Computed values

G0W0+BSE gives SrTe (strontium telluride) (space group P63/mmc, no. 194) (+1.2% uniaxial strain along [11-20]) a real part of the complex refractive index at 589 nm with excitonic effects of 2.550. As measured, unstrained SrTe (Fm-3m) has a refractive index of 2.367 (at 656 nm).
r2SCAN predicts that ordered Ge0.5Si0.5C (space group P-4m2, no. 115) (at 8 GPa) has a cell parameter a of 3.120 Å, a lattice constant c of 4.403 Å, a theoretical density of 4.833 g cm⁻³, a mean nearest-neighbour distance of 1.892 Å, a shortest bond length from Si to its first coordination sphere of 1.874 Å and a first-shell Si bond distance (max.) of 1.874 Å.
HISS predicts that Fe3Ge (iron germanide) (space group Fm-3m, no. 225) (+3% biaxial strain in the (110) plane) (remark: doubtful: the cells may be in different spin or electronic states, so their differences needn't come from the stated change) has a wavenumber of the lowest-lying optical phonon at the Brillouin zone centre (negative if imaginary) of 154.7 cm⁻¹.
OFR2 predicts that TaIr2Cu (space group I4/mmm) (-1.6% biaxial strain in the (001) plane) has an atomic volume of 14 Å3/atom.
r²SCAN+SOC predicts that the La-Au-Zn compound La4Au3Zn (space group P4/mmm, no. 123) (at 8 GPa) has a near-Fermi-level density of states (DOS, window half-width ≈ 0.2 eV) of 0.772 states/eV per atom.
r²SCAN0 predicts that ZrMn2O6 (space group P-31m) (at 5 GPa) (remark: not the ground state) has a magnetization M of 0.7 μB per atom.
r²SCAN+D3(BJ)+SOC predicts that Mo4Se5STe2 (space group P1, no. 1) has a mh* (harmonic average over directions) of 1.026 mₑ.
HSE12s gives the Ta-Pt compound TaPt (space group Pmma, no. 51) a calculated band-gap energy of 0.0 eV. Experimentally, TaPt (phase not stated) has a band gap of 0 eV (a metal, no gap).